Relaxed structures from a DFT study of Ga at the Σ3 (112)[1-10] symmetric tilt grain boundary in fcc Al

They can include metastable forms and reference structures, such as a clean host or a free molecule. Learned potentials proposed many of the starting structures, and made any amorphous part.

A periodic cell (127 Al and 1 Ga atoms), relaxed in r2SCAN with the first 16 atoms held:
128
Lattice="5.6493 6.9189 0 -5.6493 6.9189 0 0 0 26.7754" pbc="T T T"
Al -3.531 4.851 0.653
Al -0.706 4.851 0.653
Al 2.118 4.851 0.653
Al -0.706 11.77 0.653
Al -2.118 2.657 1.684
Al 0.706 2.657 1.684
Al -2.118 9.576 1.684
Al 0.706 9.576 1.684
Al -4.943 6.509 25.64
Al -2.118 6.509 25.64
Al 0.706 6.509 25.64
Al 3.531 6.509 25.64
Al -0.706 1.928 26.274
Al -3.531 8.847 26.274
Al -0.706 8.847 26.274
Al 2.118 8.847 26.274
Al -3.533 7.243 2.209
Al -0.709 7.243 2.211
Al 2.116 7.244 2.21
Al 4.94 7.243 2.21
Al -2.122 4.989 3.143
Al 0.702 4.99 3.143
Al 3.527 4.99 3.143
Al 0.703 11.909 3.144
Al -0.709 2.666 4.046
Al 2.115 2.667 4.045
Al -0.709 9.586 4.045
Al 2.115 9.585 4.045
Al -4.952 7.275 4.752
Al -2.127 7.275 4.752
Al 0.698 7.276 4.753
Al 3.523 7.275 4.752
Al -3.543 4.983 5.595
Al -0.718 4.982 5.596
Al 2.108 4.983 5.595
Al -0.718 11.902 5.596
Al -2.135 2.662 6.449
Al 0.689 2.663 6.448
Al -2.135 9.582 6.447
Al 0.689 9.582 6.449
Al -3.552 7.278 7.236
Al -0.726 7.277 7.235
Al 2.099 7.276 7.238
Al 4.923 7.276 7.237
Al -2.144 4.971 8.041
Al 0.68 4.969 8.04
Al 3.506 4.97 8.042
Al 0.682 11.889 8.04
Al -0.732 2.665 8.879
Al 2.095 2.666 8.878
Al -0.735 9.584 8.879
Al 2.091 9.583 8.879
Al -4.973 7.276 9.704
Al -2.149 7.279 9.703
Al 0.674 7.276 9.705
Al 3.5 7.276 9.711
Al -3.562 4.973 10.468
Al -0.743 4.973 10.467
Al 2.08 4.972 10.465
Al -0.734 11.892 10.465
Al -2.152 2.67 11.313
Al 0.673 2.671 11.306
Al -2.151 9.591 11.321
Al 0.675 9.59 11.306
Al -3.57 7.304 12.206
Al -0.742 7.303 12.206
Al 2.076 7.301 12.217
Al 4.909 7.302 12.216
Al -2.161 4.975 12.886
Al 0.65 4.97 12.881
Ga 3.487 4.975 12.87
Al 0.677 11.892 12.881
Al 0.669 1.994 14.042
Al 0.661 8.912 14.043
Al -2.161 8.847 14.075
Al 3.49 8.899 14.052
Al 2.087 4.195 15.043
Al -0.765 11.114 15.042
Al -0.75 4.193 15.059
Al 2.071 11.111 15.058
Al -4.994 6.523 15.619
Al -2.162 6.511 15.649
Al 0.669 6.522 15.62
Al 3.487 6.531 15.673
Al -0.744 1.876 16.54
Al -3.576 8.791 16.541
Al -0.745 8.791 16.541
Al 2.072 8.795 16.54
Al -2.16 4.19 17.433
Al 0.67 4.194 17.427
Al -2.16 11.112 17.427
Al 0.66 11.113 17.426
Al -3.57 6.509 18.154
Al -0.739 6.508 18.154
Al 2.08 6.51 18.163
Al 4.909 6.511 18.162
Al 0.676 1.888 18.992
Al -2.149 8.804 18.991
Al 0.676 8.807 18.993
Al 3.501 8.807 18.994
Al -0.732 4.211 19.841
Al 2.093 4.209 19.841
Al -0.734 11.128 19.841
Al 2.09 11.129 19.84
Al -4.962 6.518 20.641
Al -2.138 6.517 20.637
Al 0.686 6.518 20.641
Al 3.511 6.519 20.641
Al -0.726 1.908 21.44
Al -3.55 8.826 21.441
Al -0.727 8.826 21.44
Al 2.099 8.828 21.44
Al -2.128 4.219 22.279
Al 0.698 4.218 22.279
Al -2.128 11.138 22.279
Al 0.696 11.137 22.279
Al -3.537 6.529 23.115
Al -0.714 6.528 23.115
Al 2.112 6.529 23.116
Al 4.936 6.529 23.116
Al 0.701 1.909 23.867
Al -2.124 8.829 23.868
Al 0.7 8.829 23.867
Al 3.525 8.829 23.867
Al -0.705 4.221 24.703
Al 2.119 4.221 24.703
Al -0.705 11.14 24.702
Al 2.119 11.141 24.703

A periodic cell (127 Al and 1 Ga atoms), relaxed in r2SCAN with the first 16 atoms held:
128
Lattice="5.6493 6.9189 0 -5.6493 6.9189 0 0 0 26.7754" pbc="T T T"
Al -3.531 4.851 0.653
Al -0.706 4.851 0.653
Al 2.118 4.851 0.653
Al -0.706 11.77 0.653
Al -2.118 2.657 1.684
Al 0.706 2.657 1.684
Al -2.118 9.576 1.684
Al 0.706 9.576 1.684
Al -4.943 6.509 25.64
Al -2.118 6.509 25.64
Al 0.706 6.509 25.64
Al 3.531 6.509 25.64
Al -0.706 1.928 26.274
Al -3.531 8.847 26.274
Al -0.706 8.847 26.274
Al 2.118 8.847 26.274
Al -3.533 7.245 2.209
Al -0.708 7.245 2.211
Al 2.116 7.245 2.208
Al 4.94 7.246 2.209
Al -2.122 4.992 3.144
Al 0.702 4.992 3.143
Al 3.526 4.992 3.143
Al 0.701 11.912 3.143
Al -0.709 2.671 4.046
Al 2.116 2.672 4.046
Al -0.709 9.59 4.046
Al 2.115 9.59 4.045
Al -4.951 7.28 4.751
Al -2.127 7.28 4.751
Al 0.698 7.28 4.751
Al 3.523 7.28 4.75
Al -3.543 4.989 5.596
Al -0.717 4.988 5.597
Al 2.107 4.989 5.596
Al -0.718 11.908 5.596
Al -2.134 2.67 6.449
Al 0.69 2.669 6.449
Al -2.135 9.589 6.448
Al 0.689 9.588 6.449
Al -3.55 7.284 7.235
Al -0.726 7.283 7.234
Al 2.099 7.285 7.233
Al 4.923 7.285 7.233
Al -2.143 4.978 8.043
Al 0.682 4.978 8.042
Al 3.506 4.979 8.043
Al 0.681 11.896 8.043
Al -0.732 2.674 8.877
Al 2.095 2.674 8.88
Al -0.735 9.593 8.88
Al 2.092 9.592 8.878
Al -4.974 7.285 9.697
Al -2.149 7.289 9.705
Al 0.676 7.283 9.698
Al 3.501 7.286 9.699
Al -3.566 4.979 10.471
Al -0.737 4.978 10.471
Al 2.087 4.982 10.474
Al -0.741 11.901 10.474
Al -2.15 2.68 11.311
Al 0.68 2.682 11.312
Al -2.151 9.609 11.333
Al 0.668 9.601 11.312
Al -3.568 7.305 12.191
Al -0.741 7.304 12.19
Al 2.076 7.322 12.197
Al 4.914 7.322 12.196
Al -2.16 4.983 12.887
Al 0.668 4.985 12.89
Al 3.49 5.044 12.892
Al 0.663 11.905 12.89
Al 0.664 1.98 14.046
Al 0.67 8.897 14.047
Al 3.491 8.899 14.047
Ga -2.157 8.836 14.066
Al 2.081 4.176 15.044
Al -0.756 11.094 15.043
Al -0.749 4.188 15.055
Al 2.075 11.106 15.055
Al -4.989 6.512 15.628
Al 0.667 6.513 15.629
Al 3.488 6.513 15.631
Al -2.161 6.504 15.663
Al -0.749 1.864 16.538
Al 2.079 8.783 16.538
Al -3.58 8.779 16.551
Al -0.739 8.78 16.552
Al -2.159 4.183 17.433
Al 0.667 4.185 17.426
Al -2.159 11.1 17.422
Al 0.666 11.104 17.426
Al -3.569 6.498 18.163
Al -0.74 6.498 18.162
Al 2.082 6.499 18.152
Al 4.908 6.498 18.152
Al 0.675 1.878 18.994
Al -2.148 8.796 18.995
Al 0.68 8.797 18.994
Al 3.501 8.795 18.991
Al -0.732 4.201 19.841
Al 2.092 4.201 19.837
Al -0.733 11.12 19.837
Al 2.091 11.12 19.841
Al -4.963 6.511 20.639
Al -2.138 6.51 20.642
Al 0.688 6.51 20.64
Al 3.511 6.509 20.637
Al -0.727 1.901 21.44
Al -3.55 8.821 21.44
Al -0.726 8.82 21.44
Al 2.099 8.82 21.441
Al -2.128 4.213 22.279
Al 0.697 4.213 22.278
Al -2.128 11.132 22.278
Al 0.695 11.132 22.278
Al -3.539 6.524 23.116
Al -0.713 6.524 23.116
Al 2.112 6.524 23.115
Al 4.935 6.523 23.114
Al 0.7 1.906 23.868
Al -2.125 8.825 23.867
Al 0.701 8.824 23.868
Al 3.525 8.824 23.868
Al -0.705 4.219 24.701
Al 2.119 4.219 24.702
Al -0.705 11.138 24.702
Al 2.119 11.138 24.702

A periodic cell (127 Al and 1 Ga atoms), relaxed in r2SCAN with the first 16 atoms held:
128
Lattice="5.6493 6.9189 0 -5.6493 6.9189 0 0 0 26.7754" pbc="T T T"
Al -3.531 4.851 0.653
Al -0.706 4.851 0.653
Al 2.118 4.851 0.653
Al -0.706 11.77 0.653
Al -2.118 2.657 1.684
Al 0.706 2.657 1.684
Al -2.118 9.576 1.684
Al 0.706 9.576 1.684
Al -4.943 6.509 25.64
Al -2.118 6.509 25.64
Al 0.706 6.509 25.64
Al 3.531 6.509 25.64
Al -0.706 1.928 26.274
Al -3.531 8.847 26.274
Al -0.706 8.847 26.274
Al 2.118 8.847 26.274
Al -3.534 7.243 2.209
Al -0.709 7.243 2.21
Al 2.116 7.244 2.21
Al 4.94 7.243 2.208
Al -2.123 4.99 3.143
Al 0.701 4.989 3.143
Al 3.526 4.99 3.143
Al 0.701 11.908 3.143
Al -0.71 2.666 4.045
Al 2.115 2.666 4.045
Al -0.71 9.585 4.045
Al 2.115 9.585 4.045
Al -4.952 7.274 4.751
Al -2.127 7.274 4.751
Al 0.697 7.275 4.751
Al 3.521 7.274 4.751
Al -3.543 4.981 5.596
Al -0.719 4.982 5.595
Al 2.106 4.981 5.595
Al -0.719 11.9 5.595
Al -2.136 2.662 6.447
Al 0.688 2.661 6.447
Al -2.137 9.58 6.448
Al 0.688 9.58 6.447
Al -3.552 7.274 7.236
Al -0.728 7.275 7.236
Al 2.097 7.275 7.236
Al 4.921 7.275 7.235
Al -2.145 4.968 8.043
Al 0.678 4.968 8.04
Al 3.504 4.967 8.039
Al 0.68 11.887 8.04
Al -0.734 2.664 8.877
Al 2.091 2.661 8.877
Al -0.734 9.58 8.877
Al 2.09 9.583 8.876
Al -4.976 7.274 9.706
Al -2.151 7.271 9.708
Al 0.673 7.274 9.705
Al 3.498 7.274 9.702
Al -3.568 4.971 10.472
Al -0.741 4.971 10.472
Al 2.081 4.968 10.464
Al -0.741 11.887 10.464
Al -2.152 2.671 11.306
Al 0.673 2.669 11.31
Al -2.153 9.58 11.305
Al 0.671 9.588 11.309
Al -3.571 7.294 12.219
Al -0.746 7.295 12.218
Al 2.08 7.298 12.204
Al 4.903 7.298 12.205
Al -2.163 4.963 12.886
Al 0.667 4.971 12.888
Al 3.486 4.953 12.867
Al 0.656 11.888 12.888
Al 0.662 1.998 14.043
Al -2.161 8.917 14.041
Al 0.666 8.918 14.042
Al 3.488 8.904 14.04
Al -0.752 4.202 15.06
Al 2.078 4.207 15.06
Al -0.758 11.127 15.06
Al 2.072 11.12 15.06
Al -4.983 6.538 15.623
Al -2.162 6.533 15.621
Al 0.657 6.538 15.621
Ga 3.485 6.546 15.647
Al -0.741 1.889 16.542
Al -3.571 8.799 16.535
Al -0.751 8.8 16.535
Al 2.069 8.808 16.542
Al -2.161 4.203 17.43
Al 0.669 4.205 17.428
Al -2.16 11.107 17.444
Al 0.66 11.125 17.43
Al -3.568 6.518 18.151
Al -0.743 6.517 18.152
Al 2.079 6.515 18.167
Al 4.909 6.517 18.166
Al 0.679 1.894 18.991
Al -2.148 8.808 18.994
Al 0.674 8.813 18.991
Al 3.5 8.812 18.988
Al -0.733 4.214 19.84
Al 2.09 4.214 19.848
Al -0.734 11.132 19.848
Al 2.089 11.134 19.84
Al -4.962 6.523 20.641
Al -2.139 6.521 20.639
Al 0.684 6.522 20.642
Al 3.51 6.523 20.642
Al -0.726 1.912 21.438
Al -3.552 8.83 21.441
Al -0.727 8.83 21.442
Al 2.098 8.831 21.438
Al -2.129 4.221 22.277
Al 0.695 4.222 22.28
Al -2.129 11.14 22.281
Al 0.697 11.14 22.28
Al -3.539 6.531 23.116
Al -0.715 6.53 23.116
Al 2.111 6.53 23.116
Al 4.935 6.53 23.116
Al 0.699 1.911 23.867
Al -2.125 8.83 23.869
Al 0.7 8.83 23.867
Al 3.524 8.831 23.867
Al -0.706 4.222 24.702
Al 2.119 4.223 24.703
Al -0.705 11.141 24.704
Al 2.12 11.141 24.702

A periodic cell (127 Al and 1 Ga atoms), relaxed in r2SCAN with the first 16 atoms held:
128
Lattice="5.6493 6.9189 0 -5.6493 6.9189 0 0 0 26.7754" pbc="T T T"
Al -3.531 4.851 0.653
Al -0.706 4.851 0.653
Al 2.118 4.851 0.653
Al -0.706 11.77 0.653
Al -2.118 2.657 1.684
Al 0.706 2.657 1.684
Al -2.118 9.576 1.684
Al 0.706 9.576 1.684
Al -4.943 6.509 25.64
Al -2.118 6.509 25.64
Al 0.706 6.509 25.64
Al 3.531 6.509 25.64
Al -0.706 1.928 26.274
Al -3.531 8.847 26.274
Al -0.706 8.847 26.274
Al 2.118 8.847 26.274
Al -3.533 7.244 2.21
Al -0.709 7.244 2.212
Al 2.115 7.244 2.214
Al 4.94 7.244 2.215
Al -2.123 4.991 3.144
Al 0.701 4.99 3.145
Al 3.526 4.991 3.147
Al 0.701 11.909 3.145
Al -0.71 2.668 4.047
Al 2.116 2.669 4.047
Al -0.711 9.586 4.047
Al 2.115 9.586 4.047
Al -4.951 7.277 4.755
Al -2.127 7.277 4.753
Al 0.698 7.276 4.755
Al 3.522 7.276 4.758
Al -3.543 4.985 5.598
Al -0.718 4.984 5.597
Al 2.106 4.984 5.601
Al -0.718 11.903 5.601
Al 0.689 2.665 6.45
Al -2.136 2.664 6.451
Al -2.136 9.584 6.452
Al 0.689 9.585 6.45
Al -3.55 7.281 7.239
Al -0.728 7.28 7.239
Al 2.096 7.279 7.242
Al 4.924 7.279 7.242
Al -2.145 4.973 8.044
Al 0.678 4.973 8.045
Al 3.505 4.972 8.048
Al 0.684 11.893 8.045
Al -0.732 2.668 8.88
Al 2.09 2.669 8.879
Al -0.732 9.589 8.879
Al 2.09 9.587 8.881
Al -4.97 7.281 9.716
Al -2.151 7.276 9.712
Al 0.67 7.282 9.714
Al 3.499 7.279 9.711
Al -3.564 4.972 10.474
Al -0.744 4.973 10.474
Al 2.077 4.986 10.471
Al -0.735 11.902 10.472
Al -2.152 2.665 11.308
Al 0.671 2.67 11.316
Ga -2.153 9.599 11.323
Al 0.673 9.588 11.315
Al -3.574 7.286 12.23
Al -0.742 7.287 12.228
Al 2.079 7.298 12.222
Al 4.903 7.298 12.224
Al -2.162 4.953 12.887
Al 0.664 4.966 12.889
Al 3.488 4.97 12.886
Al 0.661 11.882 12.888
Al 0.666 1.993 14.044
Al -2.16 8.903 14.045
Al 0.663 8.912 14.044
Al 3.489 8.921 14.04
Al -0.75 4.199 15.065
Al 2.076 4.193 15.059
Al -0.755 11.113 15.058
Al 2.071 11.118 15.065
Al -4.988 6.528 15.617
Al -2.162 6.525 15.63
Al 0.663 6.528 15.617
Al 3.487 6.53 15.616
Al -0.748 1.873 16.533
Al -3.573 8.789 16.537
Al -0.748 8.791 16.537
Al 2.076 8.792 16.533
Al -2.16 4.192 17.432
Al 0.666 4.193 17.431
Al -2.16 11.113 17.429
Al 0.663 11.112 17.431
Al 2.081 6.508 18.148
Al 4.906 6.508 18.147
Al -3.568 6.508 18.151
Al -0.742 6.508 18.151
Al 0.675 1.885 18.988
Al -2.149 8.805 18.989
Al 0.676 8.804 18.988
Al 3.5 8.803 18.987
Al -0.734 4.208 19.84
Al 2.091 4.208 19.84
Al -0.735 11.127 19.84
Al 2.09 11.127 19.84
Al -4.964 6.517 20.636
Al -2.139 6.517 20.636
Al 0.686 6.517 20.637
Al 3.51 6.517 20.635
Al -0.727 1.907 21.437
Al -3.551 8.826 21.438
Al -0.727 8.826 21.438
Al 2.098 8.826 21.438
Al -2.129 4.217 22.277
Al 0.696 4.218 22.277
Al -2.129 11.137 22.277
Al 0.695 11.137 22.277
Al -3.539 6.528 23.113
Al -0.714 6.527 23.114
Al 2.11 6.528 23.113
Al 4.934 6.528 23.114
Al 0.7 1.909 23.866
Al -2.125 8.828 23.866
Al 0.699 8.828 23.866
Al 3.524 8.828 23.866
Al -0.706 4.221 24.701
Al 2.119 4.221 24.702
Al -0.706 11.141 24.701
Al 2.119 11.14 24.701

A periodic cell (127 Al and 1 Ga atoms), relaxed in r2SCAN with the first 16 atoms held:
128
Lattice="5.6493 6.9189 0 -5.6493 6.9189 0 0 0 26.7754" pbc="T T T"
Al -3.531 4.851 0.653
Al -0.706 4.851 0.653
Al 2.118 4.851 0.653
Al -0.706 11.77 0.653
Al -2.118 2.657 1.684
Al 0.706 2.657 1.684
Al -2.118 9.576 1.684
Al 0.706 9.576 1.684
Al -4.943 6.509 25.64
Al -2.118 6.509 25.64
Al 0.706 6.509 25.64
Al 3.531 6.509 25.64
Al -0.706 1.928 26.274
Al -3.531 8.847 26.274
Al -0.706 8.847 26.274
Al 2.118 8.847 26.274
Al -3.534 7.242 2.215
Al -0.709 7.242 2.213
Al 2.115 7.242 2.214
Al 4.941 7.242 2.216
Al -2.123 4.986 3.146
Al 0.702 4.986 3.147
Al 3.526 4.986 3.147
Al 0.702 11.905 3.146
Al -0.709 2.66 4.048
Al 2.115 2.66 4.048
Al -0.709 9.579 4.048
Al 2.116 9.579 4.048
Al -4.951 7.267 4.759
Al -2.127 7.267 4.757
Al 0.698 7.267 4.757
Al 3.522 7.268 4.758
Al -3.543 4.973 5.601
Al -0.718 4.973 5.6
Al 2.107 4.973 5.6
Al -0.718 11.892 5.6
Al -2.136 2.651 6.452
Al 0.688 2.651 6.452
Al -2.136 9.57 6.452
Al 0.688 9.57 6.452
Al -3.552 7.264 7.243
Al -0.727 7.265 7.242
Al 2.097 7.264 7.244
Al 4.922 7.263 7.245
Al -2.144 4.956 8.045
Al 0.68 4.956 8.046
Al 3.505 4.955 8.047
Al 0.681 11.875 8.047
Al -0.733 2.648 8.884
Al 2.091 2.649 8.883
Al -0.733 9.569 8.885
Al 2.092 9.568 8.883
Al -4.975 7.257 9.717
Al -2.15 7.262 9.716
Al 0.675 7.261 9.717
Al 3.5 7.257 9.718
Al -3.563 4.956 10.472
Al -0.741 4.958 10.472
Al 2.08 4.956 10.472
Al -0.741 11.871 10.482
Al -2.149 2.649 11.313
Al 0.671 2.648 11.313
Al -2.153 9.572 11.316
Al 0.675 9.572 11.316
Al -3.572 7.28 12.228
Al -0.745 7.287 12.232
Al 2.08 7.279 12.228
Al 4.903 7.27 12.237
Al 0.66 4.949 12.88
Al 3.477 4.943 12.886
Al -2.159 4.952 12.881
Al 0.672 11.864 12.888
Al 0.661 2 14.042
Al -2.171 8.917 14.039
Al 0.674 8.918 14.039
Al 3.491 8.919 14.043
Ga -0.753 11.133 15.047
Al -0.751 4.211 15.066
Al 2.054 4.21 15.066
Al 2.092 11.129 15.066
Al -4.975 6.545 15.623
Al -2.158 6.544 15.621
Al 0.659 6.546 15.622
Al 3.476 6.547 15.624
Al -0.748 1.884 16.531
Al -3.569 8.81 16.536
Al -0.747 8.808 16.532
Al 2.074 8.811 16.537
Al -2.158 4.209 17.437
Al 0.663 4.208 17.437
Al -2.161 11.13 17.431
Al 0.667 11.13 17.43
Al -3.564 6.523 18.149
Al 2.081 6.524 18.149
Al 4.908 6.523 18.146
Al -0.743 6.525 18.151
Al 0.678 1.897 18.986
Al -2.147 8.821 18.988
Al 0.675 8.82 18.989
Al 3.5 8.817 18.987
Al -0.733 4.22 19.844
Al 2.092 4.22 19.842
Al -0.733 11.139 19.838
Al 2.091 11.139 19.841
Al -4.962 6.527 20.634
Al -2.139 6.528 20.638
Al 0.686 6.528 20.637
Al 3.511 6.527 20.634
Al -0.726 1.915 21.436
Al -3.55 8.835 21.437
Al -0.727 8.834 21.438
Al 2.099 8.835 21.438
Al -2.129 4.225 22.278
Al 0.696 4.225 22.278
Al -2.128 11.144 22.277
Al 0.695 11.144 22.278
Al -3.54 6.533 23.114
Al -0.714 6.533 23.114
Al 2.111 6.533 23.113
Al 4.935 6.533 23.113
Al 0.7 1.913 23.865
Al -2.125 8.832 23.866
Al 0.7 8.833 23.867
Al 3.524 8.832 23.865
Al -0.705 4.223 24.701
Al 2.119 4.223 24.702
Al -0.706 11.142 24.702
Al 2.119 11.142 24.702

A periodic cell (127 Al and 1 Ga atoms), relaxed in r2SCAN with the first 16 atoms held:
128
Lattice="5.6493 6.9189 0 -5.6493 6.9189 0 0 0 26.7754" pbc="T T T"
Al -3.531 4.851 0.653
Al -0.706 4.851 0.653
Al 2.118 4.851 0.653
Al -0.706 11.77 0.653
Al -2.118 2.657 1.684
Al 0.706 2.657 1.684
Al -2.118 9.576 1.684
Al 0.706 9.576 1.684
Al -4.943 6.509 25.64
Al -2.118 6.509 25.64
Al 0.706 6.509 25.64
Al 3.531 6.509 25.64
Al -0.706 1.928 26.274
Al -3.531 8.847 26.274
Al -0.706 8.847 26.274
Al 2.118 8.847 26.274
Al -3.533 7.244 2.21
Al -0.709 7.243 2.21
Al 2.116 7.244 2.21
Al 4.941 7.243 2.21
Al -2.123 4.99 3.144
Al 0.702 4.989 3.143
Al 3.526 4.989 3.144
Al 0.701 11.908 3.145
Al -0.709 2.666 4.045
Al 2.115 2.665 4.046
Al -0.71 9.585 4.047
Al 2.114 9.585 4.046
Al -4.952 7.273 4.753
Al -2.127 7.275 4.753
Al 0.697 7.275 4.753
Al 3.523 7.274 4.752
Al -3.543 4.981 5.597
Al -0.719 4.981 5.595
Al 2.107 4.981 5.596
Al -0.718 11.899 5.6
Al -2.136 2.661 6.447
Al 0.69 2.66 6.447
Al -2.135 9.58 6.451
Al 0.689 9.58 6.452
Al -3.551 7.276 7.236
Al -0.727 7.276 7.235
Al 2.098 7.275 7.236
Al 4.923 7.274 7.236
Al -2.144 4.969 8.038
Al 0.681 4.968 8.038
Al 3.505 4.968 8.046
Al 0.682 11.887 8.047
Al -0.734 2.662 8.875
Al 2.089 2.665 8.878
Al -0.732 9.583 8.887
Al 2.095 9.585 8.879
Al -4.975 7.275 9.706
Al -2.15 7.275 9.701
Al 0.677 7.276 9.701
Al 3.501 7.276 9.707
Al -3.561 4.977 10.474
Al -0.742 4.96 10.461
Al 2.079 4.976 10.474
Al -0.741 11.893 10.479
Al -2.147 2.667 11.308
Al 0.671 2.667 11.308
Al -2.159 9.594 11.312
Al 0.684 9.595 11.311
Al -3.58 7.3 12.218
Ga -0.743 7.298 12.237
Al 2.091 7.301 12.218
Al 4.904 7.297 12.223
Al -2.16 4.962 12.888
Al 0.66 4.962 12.887
Al 3.485 4.968 12.889
Al 0.664 11.885 12.89
Al 0.663 2.002 14.045
Al 0.672 8.914 14.05
Al 3.49 8.922 14.045
Al -2.169 8.911 14.052
Al -0.752 4.21 15.063
Al 2.072 4.202 15.066
Al -0.752 11.115 15.06
Al 2.073 11.121 15.066
Al -4.99 6.532 15.62
Al -2.167 6.529 15.642
Al 0.666 6.532 15.642
Al 3.489 6.533 15.62
Al -0.748 1.88 16.537
Al -3.577 8.797 16.54
Al -0.748 8.792 16.533
Al 2.08 8.797 16.541
Al -2.16 4.196 17.435
Al 0.664 4.197 17.434
Al -2.16 11.114 17.432
Al 0.663 11.114 17.432
Al 4.906 6.512 18.15
Al -3.57 6.511 18.155
Al -0.743 6.513 18.157
Al 2.085 6.512 18.155
Al 0.674 1.888 18.992
Al -2.15 8.808 18.991
Al 0.676 8.808 18.991
Al 3.501 8.807 18.992
Al -0.734 4.212 19.843
Al 2.091 4.212 19.842
Al -0.734 11.13 19.842
Al 2.09 11.131 19.843
Al -4.965 6.52 20.639
Al -2.14 6.52 20.639
Al 0.686 6.52 20.639
Al 3.511 6.52 20.639
Al -0.727 1.91 21.441
Al -3.552 8.829 21.439
Al -0.727 8.829 21.44
Al 2.097 8.83 21.439
Al -2.13 4.22 22.279
Al 0.696 4.22 22.28
Al -2.128 11.139 22.28
Al 0.696 11.139 22.28
Al -3.54 6.53 23.114
Al -0.714 6.529 23.115
Al 2.11 6.529 23.115
Al 4.935 6.529 23.115
Al 0.7 1.911 23.867
Al -2.125 8.83 23.867
Al 0.7 8.829 23.867
Al 3.524 8.83 23.868
Al -0.706 4.222 24.703
Al 2.119 4.222 24.703
Al -0.706 11.141 24.703
Al 2.119 11.141 24.703

A slab (128 Al and 1 Ga atoms), relaxed in r2SCAN with the first 16 atoms held:
129
Lattice="5.6493 6.9189 0 -5.6493 6.9189 0 0 0 38.37" pbc="T T F"
Al -4.946 6.521 17.915
Al -2.121 6.521 17.915
Al 0.703 6.521 17.915
Al 3.528 6.521 17.915
Al -0.709 1.93 18.584
Al -3.533 8.849 18.584
Al -0.709 8.849 18.584
Al 2.116 8.849 18.584
Al -3.533 4.887 19.699
Al -0.709 4.887 19.699
Al 2.116 4.887 19.699
Al -0.709 11.806 19.699
Al -2.121 2.717 20.74
Al 0.703 2.718 20.74
Al -2.121 9.636 20.74
Al 0.703 9.636 20.74
Al 0.722 1.972 6.467
Al -2.099 8.893 6.466
Al 0.724 8.893 6.464
Al 3.55 8.892 6.466
Al -0.69 4.233 7.246
Al 2.137 4.232 7.247
Al -0.688 11.153 7.243
Al 2.135 11.154 7.24
Al -4.929 6.537 7.941
Al -2.104 6.537 7.943
Al 0.721 6.538 7.944
Al 3.544 6.537 7.944
Al -0.688 1.94 8.896
Al -3.512 8.859 8.895
Al -0.687 8.861 8.893
Al 2.138 8.86 8.894
Al -2.103 4.249 9.704
Al 0.723 4.25 9.708
Al -2.101 11.168 9.706
Al 0.723 11.169 9.702
Al -3.518 6.559 10.465
Al -0.694 6.56 10.465
Al 2.132 6.56 10.466
Al 4.956 6.56 10.465
Al 0.716 1.938 11.309
Al -2.106 8.859 11.308
Al 0.718 8.86 11.309
Al 3.541 8.857 11.309
Al -0.704 4.257 12.127
Al 2.124 4.258 12.126
Al -0.702 11.176 12.126
Al 2.122 11.175 12.125
Al -4.942 6.556 12.933
Al -2.118 6.557 12.935
Al 0.706 6.557 12.934
Al 3.532 6.556 12.934
Al -0.705 1.936 13.75
Al -3.529 8.857 13.748
Al -0.705 8.857 13.749
Al 2.12 8.854 13.749
Al -2.122 4.243 14.564
Al 0.705 4.244 14.565
Al -2.119 11.163 14.565
Al 0.704 11.164 14.565
Al -3.535 6.544 15.407
Al -0.71 6.545 15.408
Al 2.116 6.544 15.407
Al 4.941 6.544 15.408
Al 0.703 1.929 16.173
Al -2.122 8.85 16.173
Al 0.702 8.848 16.173
Al 3.527 8.847 16.171
Al -0.707 4.227 16.991
Al 2.119 4.227 16.993
Al -0.707 11.146 16.992
Al 2.118 11.146 16.99
Al -3.531 7.298 21.249
Al -0.707 7.298 21.247
Al 2.116 7.296 21.241
Al 4.943 7.294 21.248
Al -2.122 5.057 22.187
Al 0.703 5.053 22.187
Al 3.529 5.055 22.186
Al 0.704 11.975 22.189
Al -0.708 2.736 23.097
Al 2.118 2.731 23.092
Al -0.707 9.653 23.095
Al 2.119 9.653 23.094
Al -4.941 7.346 23.792
Al -2.119 7.347 23.792
Al 0.706 7.348 23.785
Al 3.53 7.347 23.784
Al -3.527 5.057 24.645
Al -0.704 5.06 24.642
Al 2.121 5.059 24.633
Al -0.704 11.978 24.643
Al -2.12 2.745 25.507
Al 0.709 2.744 25.499
Al -2.114 9.665 25.499
Al 0.714 9.665 25.506
Al -3.526 7.37 26.276
Al -0.704 7.363 26.273
Al 2.125 7.364 26.266
Al 4.952 7.364 26.271
Al -2.11 5.053 27.098
Al 0.718 5.059 27.081
Al 3.543 5.058 27.082
Al 0.723 11.968 27.098
Al -0.714 2.744 27.934
Al 2.129 2.761 27.928
Al -0.674 9.662 27.933
Al 2.132 9.672 27.973
Al -4.907 7.36 28.733
Al -2.124 7.358 28.732
Al 0.726 7.352 28.709
Al 3.55 7.351 28.71
Al -0.691 5.044 29.509
Al 2.14 5.038 29.506
Al -3.509 5.054 29.534
Al -0.68 11.963 29.509
Al 0.674 2.731 30.37
Al -2.057 9.649 30.368
Al -2.119 2.706 30.502
Al 0.738 9.623 30.504
Al -0.687 7.332 31.168
Al 2.142 7.272 31.191
Al 4.961 7.334 31.171
Al -3.515 7.413 31.332
Al 0.668 5.03 31.948
Al -2.115 5.086 31.948
Al 0.738 12.002 31.949
Al 3.612 5.026 31.955
Ga 2.139 2.875 32.666
